Calculations on the reaction Ni(acac)2* → Ni(acac)* + acac* on Al/Ni-terminated NiAl(110) precovered with 4.9 C2H5 per nm² (1.64 nm² cell, acac: acetylacetonate) with RPBE//rev-vdW-DF2 (remark: the layer rearranges into a higher form than its reference, and a lower one may exist; getting through the layer probably has a higher barrier; DFT didn't follow the whole path; it binds differently on the clean surface; the clean surface's value is doubtful) yield a ΔEa,app (covered − clean), with gas-phase reference states of 2.47 eV. Calculations on a-InGaZnO (In:Ga:Zn = 5:1:6) with one O atom replaced by F (where the host O had one 1.84 Å bond to Ga and two bonds to In of 2.06 and 2.16 Å) with HISS (remark: a learned potential made the glass; not checked against measurements; one site in one model; includes a lasting rearrangement of the glass) yield a Fermi level, counted upwards from the conduction band minimum, at which the ion takes two electrons and parts into a neutral O vacancy and a distant ion (charge +1) of -0.01 eV. Calculations on the Li_Mg-Ga_Mg associate in B1 MgO (global-minimum configuration found for each charge state) with DFT-HSE06 (remark: the pair may not be bound; not checked against measurements) yield a lowest eigenvalue of the elastic dipole tensor in charge state -2, with the Fermi level at the VBM (positive for lattice expansion) of 16.3 eV, a P2 (principal elastic dipole components ordered P1 ≤ P2 ≤ P3, positive = expansive), q = -2, EF = E_VBM of 17.2 eV and a most positive principal value of the elastic dipole tensor for charge state -2, Fermi level pinned at the VBM (positive for an expansive defect) of 17.9 eV. Calculations on a threefold-coordinated Ge atom with one dangling bond and three O neighbours, near the interface between GeO2 and Ge(001) (3.7 Å into the amorphous GeO2 from interface 2, total charge 0, reaction: Ge-H + NH3 → Ge-NH2 + H2) with HISS (remark: one path at one site in one model; the bonds that change differ from those named; the products have a lower arrangement; not checked against measurements) yield a barrier height for the reverse reaction of 1.11 eV and a ΔE = E_final − E_initial of 0.23 eV.